Calculated properties

- Ta2AlC (space group P63/mmc): r²SCAN+rVV10 on rescaled r²SCAN geometries energy of formation -0.61 eV per atom
- amorphous mixed oxide of indium, gallium and zinc in the atomic proportions 3:1:2, Ga atom (bonded to 4 O; 3.14 Å from the defect) at an O vacancy (charge 0; the missing O was bonded to 2 In and 1 Ga; nearest metals In at 1.5 Å, In at 1.6 Å, Ga at 2.9 Å, Ga at 3.1 Å and In at 3.4 Å): DFT-r2SCAN (remark: such values missed their lab check; a learned potential made the glass; it may ionize in a larger cell; includes a lasting rearrangement of the glass) quadrupole coupling C_Q of ⁷¹Ga 10.6 MHz, field-gradient asymmetry η 0.70
- hydrogenated amorphous silicon carbon nitride (SiCN:H) with 39 at.% H (model composition Si₃₆N₂₂C₂₈H₅₄), reaction Si-H + HCl → Si-Cl + H2 of one molecule with one Si-H bond, at one 1.5 Å bond picked for a low product, with the attacked Si bonded to 1 H, 1 N and 2 C, and the leaving H to 1 Si: r²SCAN on r²SCAN+rVV10 geometries (remark: not checked against measurements; the glass is a bond-switching model) energy of the molecule beside the bond before it reacts (relative to the free gas and the empty glass) -0.17 eV
- isolated Al adatom on Ti(0001): transition-state theory on RPBE with PBEsol's prefactor (remark: the same calculation in r2SCAN+rVV10 missed its lab check on barriers) rate per path of hopping in the easiest direction (25 °C) 1.4e+11 s⁻¹
- a-SiO₂ with OH coverage of 4.1 nm⁻², C atom (in C2H5S; bonded to 3 H and C) of the adsorbed product of the step OH* + EtSH → SEt* + H2O, adsorbed at an areal density of 0.69/nm²: HSE06 ΔSCF on r²SCAN+rVV10 geometries (remark: not checked against measurements; one small patch, and a learned potential made the glass; the surface is metastable, as it has a lower form; the product may have lower forms) core-level C 1s binding-energy shift (relative to C bonded to 3 H and C in gaseous EtSH) -0.49 eV
- the reaction SiI2N(CH3)2* → N(CH3)2* + SiI2* on Si-terminated TaSi2(10-12): optB88-vdW//rev-vdW-DF2 (remark: the same calculation in rev-vdW-DF2 missed its lab check) activation barrier from the adsorbed reactant 0.61 eV
- monoclinic hafnia, B_Hf, charge -1, atom: O with 1 B at 1.36 Å and 2 Hf at 2.15 to 2.23 Å, 1.4 Å from the defect: HSE06 ΔSCF on r²SCAN geometries (remark: such values missed their lab check) core-level O 1s binding-energy shift (relative to the same site in the perfect crystal) 1.15 eV, core-level O 1s binding-energy shift (relative to the mean over O's sites in the perfect crystal) 0.89 eV
- Mo (space group Im-3m), cleavage through a sheet of interstitial H in the (100) plane, 10.07 H per nm² or 1 per primitive cell of the plane, neutral cell, cut between atomic planes 1.58 Å apart: DFT-r2SCAN (remark: may depend on the slab's thickness; r2SCAN probably overstates the clean faces' magnetism) change in the relaxed work of separation per H atom (its segregation energy from the crystal to the new surface, negative if it embrittles) -1.24 eV, relative change in the relaxed work of separation (from the pure crystal's) -28.6 %
- cyclo[C(C(CH₂)(CH₃))CHCHC(CH₃)CHCH]* + O* → cyclo[C(C(CH)(CH₃))CHCHC(CH₃)CHCH]* + OH* on Ru(101̄1): harmonic transition-state theory on rev-vdW-DF2 (remark: this method missed its lab check on barriers) log10 of the forward rate constant in s⁻¹ (200 °C, per site at unit coverages) 0.0, log10 of the forward rate constant in s⁻¹ (300 °C, per site at unit coverages) 2.4, log10 of the forward rate constant in s⁻¹ (400 °C, per site at unit coverages) 4.0, log10 of the backward rate constant in s⁻¹ (300 °C, per site at unit coverages) 5.0
- N dangling bond (back-bonded to two Si) near the SiO₂/Si₃N₄ interface, 0.4 Å into the a-Si₃N₄ from interface 1: DFT-r2SCAN (remark: one site in one model; the glass itself may hold the carrier; the same calculation in HSE06 missed its lab check) transition level above valence band of amorphous Si3N4 (0/-1) 0.25 eV
- Ir (iridium) (space group Fm3̄m, cubic), freestanding NW (wire axis ∥ [100], D = 1 nm), longitudinal transport at 300 K, 21 atoms per period: PBEsol + non-self-consistent spin-orbit coupling on rescaled r²SCAN geometries (remark: not checked against measurements) ballistic conductance (Fermi level shifted by -0.2 eV) 9.16 G₀, ballistic conductance (Fermi level shifted by -0.1 eV) 8.34 G₀, ballistic conductance (Fermi level shifted by +0.1 eV) 6.22 G₀, ballistic conductance (Fermi level shifted by +0.2 eV) 6.43 G₀
- the gas-phase reaction ZnCl(NMe2) → Zn(NMe2) + Cl: ωB97M-V//PBE0-D3(BJ) bond dissociation enthalpy at 298 K 449.3 kJ/mol, Gibbs energy of reaction at 298 K and 1 bar 410 kJ/mol, Gibbs energy of reaction at 500 K and 1 bar 381 kJ/mol, Gibbs energy of reaction at 700 K and 1 bar 351 kJ/mol
- substitutional Ag impurity at a lattice site 2.2 Å beneath the (110) surface of Nb: BEEF-vdW on rescaled rev-vdW-DF2 geometries (remark: the same calculation in rev-vdW-DF2 missed its lab check on pure metals) substitution energy (Ag taken from solid Ag, Nb returned to solid Nb) 1.21 eV, segregation energy (from the like site 4.6 Å deep, negative if this site is favored) 0.53 eV
- the gas-phase ion-pair formation e⁻ + MoO2(NH2) → MoO(NH2)⁺ + O⁻ + e⁻: ωB97M-V//ωB97X-D3(BJ) (remark: not checked against measurements; unsure, as CCSD(T) disagrees) thermochemical threshold energy at 0 K 12.50 eV
- SiMe3(NHSiMe3) adsorbed on fluorinated monoclinic ZrO2(-111), with 18.0 F per nm², molecularly adsorbed at 0.75 per nm²: r²SCAN+rVV10 (remark: the surface is metastable, as it has a lower form; a bond of the surface opens) net Bader charge on the adsorbate 0.25 e, vacuum level shift on adsorption -1.89 eV
- gas-phase reaction TiEt(NMe2)3 → Ti(NMe2)3 + Et: PBE0-D3(BJ) bond dissociation enthalpy at 298 K 238.8 kJ/mol, reaction entropy at 298 K and 1 bar 185 J/(mol K)